Computed values

MgO, Sc–Li complex (Sc_Mg–Li_Mg), charge +1, spin 1/2, about Cs symmetry, nucleus: Mg with 6 O at 2.01 to 2.21 Å, 2.21 Å from the atom with the most spin / r2SCAN on HSE06 geometries (remark: HSE06, which gave the structure, may spread the hole too far) / ²⁵Mg nuclear quadrupole coupling constant: 2.58 MHz / net spin within the atom's Voronoi cell: 0.002 electrons